Simulation summary

We ran DFT (LDA) on TiWSe2Te2 (space group #156) (on the lattice of NbWSe2Te2) and found that its calculated band gap is 0.00 eV.